At the r2SCAN + SOC level, holes in the valence band of cubic perovskite CsSrCl<sub>3</sub> shows a Seebeck coefficient at 300 K (doping 1e+18 per cm³) of 749 μV/K, a Seebeck coefficient at 300 K (doping 1e+19 per cm³) of 551 μV/K, a Seebeck coefficient at 300 K (doping 1e+20 per cm³) of 353 μV/K and a Seebeck coefficient at 300 K (doping 1e+21 per cm³) of 162 μV/K.
At the r2SCAN + SOC level, n-type conduction in Bi1 In1 S2 Se1 in P2<sub>1</sub>/m (remark: The undoped crystal's own electrons and holes change the coefficient by 10 μV/K or more up to 10¹⁸ per cm³ at 900 K, and the second set's often at heavier doping and lower temperature too. Those values hang on the gap, and on giving electrons and holes the same relaxation time. r2SCAN usually makes a gap too narrow. HSE06 gives these bands a gap of 1.35 eV) shows a Seebeck coefficient at 300 K (doping 1e+18 per cm³) of -418 μV/K, a Seebeck coefficient at 300 K (doping 1e+19 per cm³) of -228 μV/K, a Seebeck coefficient at 300 K (doping 1e+20 per cm³) of -89 μV/K and a Seebeck coefficient at 300 K (doping 1e+21 per cm³) of -13 μV/K.
According to HSE06 + SOC, n-type conduction in Bi2 Rh1 in P2<sub>1</sub>/c has a Seebeck coefficient at 300 K (doping 1e+18 per cm³) of 33 μV/K, a Seebeck coefficient at 300 K (doping 1e+19 per cm³) of 26 μV/K, a Seebeck coefficient at 300 K (doping 1e+20 per cm³) of -50 μV/K and a Seebeck coefficient at 300 K (doping 1e+21 per cm³) of -41 μV/K.
According to r2SCAN + SOC, n-type conduction in Ba2 Bi1 O5 Sc1 in Cmc2<sub>1</sub> has a Seebeck coefficient at 300 K (doping 1e+18 per cm³) of -602 μV/K, a Seebeck coefficient at 300 K (doping 1e+19 per cm³) of -404 μV/K, a Seebeck coefficient at 300 K (doping 1e+20 per cm³) of -211 μV/K and a Seebeck coefficient at 300 K (doping 1e+21 per cm³) of -62 μV/K.
According to HSE06 + SOC, holes in CaGa2Se2S2 in Cccm has a Seebeck coefficient at 300 K (doping 1e+18 per cm³) of 528 μV/K, a Seebeck coefficient at 300 K (doping 1e+19 per cm³) of 332 μV/K, a Seebeck coefficient at 300 K (doping 1e+20 per cm³) of 151 μV/K and a Seebeck coefficient at 300 K (doping 1e+21 per cm³) of 40 μV/K.
According to HSE06 + SOC, holes in the valence band of Ga2 Te4 Zn1 in P-42m has a Seebeck coefficient at 300 K (doping 1e+18 per cm³) of 457 μV/K, a Seebeck coefficient at 300 K (doping 1e+19 per cm³) of 273 μV/K, a Seebeck coefficient at 300 K (doping 1e+20 per cm³) of 123 μV/K and a Seebeck coefficient at 300 K (doping 1e+21 per cm³) of 37 μV/K.
At the r2SCAN + SOC level, n-type conduction in Rh1 Si1 in P2<sub>1</sub>/c (remark: The undoped crystal's own electrons and holes change the coefficient by 10 μV/K or more up to 10²¹ per cm³ at 300 K, up to 10²¹ at 600 K and up to 10²¹ at 900 K, and the second set's often at heavier doping and lower temperature too. Those values hang on the overlap, and on giving electrons and holes the same relaxation time. HSE06 gives these bands no gap) shows a Seebeck coefficient at 300 K (doping 1e+18 per cm³) of -4 μV/K, a Seebeck coefficient at 300 K (doping 1e+19 per cm³) of -4 μV/K, a Seebeck coefficient at 300 K (doping 1e+20 per cm³) of -7 μV/K and a Seebeck coefficient at 300 K (doping 1e+21 per cm³) of -35 μV/K.
At the r2SCAN + SOC level, n-type conduction in Ba2 F1 O3 Y1 in P4/nmm shows a Seebeck coefficient at 300 K (doping 1e+18 per cm³) of -472 μV/K, a Seebeck coefficient at 300 K (doping 1e+19 per cm³) of -277 μV/K and a Seebeck coefficient at 300 K (doping 1e+20 per cm³) of -101 μV/K.